We ran PBEsol+SOC on cubic MnAu$_{2}$Ga (space group #225) and found that its density of states within about 0.2 eV of the Fermi energy is 0.406 states/eV per atom, its largest local magnetic moment (spin contribution) is 3.739 Bohr magnetons and its maximum absolute m$_{orb}$ over all atomic sites is 0.015 Bohr magnetons. When Ga-site In (InGa) in hexagonal SrGaSi (space group #187) (1/8 substitution) is calculated with r2SCAN+SOC, the density of states within about 0.4 eV of the Fermi energy is 0.337 states/eV per atom. When monoclinic Hf$_{2}$Nb$_{2}$CN$_{3}$ (space group #10) is calculated with PBEsol, the Debye characteristic temperature from elastic data is 564.1 K. When the monoclinic AgCu$_{4}$ (0 0 1) surface (space group #12) (film thickness 12.4 Å) is calculated with rev-vdW-DF2 (remark: doubtful), the density of states within about 0.2 eV of the Fermi energy is 0.337 states/eV per atom.